DFT results

Calculations on a Ga atom (neighbours O at 1.81, 1.82 and 1.84 Å; H at 1.56 Å; nearest metal Ga at 2.81 Å; 1.56 Å from the defect) at an O vacancy holding two H (charge +2; as one H on metal and a hydroxyl; the missing O was bonded to 3 Ga; nearest metals Ga at 1.8 Å, Ga at 1.9 Å, Ga at 2.2 Å, Ga at 3.4 Å and Ga at 3.7 Å) in Ga-Zn-O in the amorphous phase (Ga:Zn at. ratio 5:1) with HSE06 on r2SCAN geometries (remark: such values missed their lab check; a learned potential made the glass) yield a C_Q (e²qQ/h) of ⁷¹Ga of -14.3 MHz and a quadrupolar asymmetry of 0.87.
Calculations on a Si dangling bond bonded to two C atoms and one N atom near the interface between nitrided SiO2 and 4H-SiC(11-20) (0.6 Å into the 4H-SiC from interface 1, total charge 0, reaction: Si• + H2O → Si-OH + H) with RPBE (remark: one path at one site in one model; an end point may not be fully relaxed; not checked against measurements) yield a relative energy of the initial state (zero: separated neutral dangling bond and H2O gas molecule) of 0.62 eV.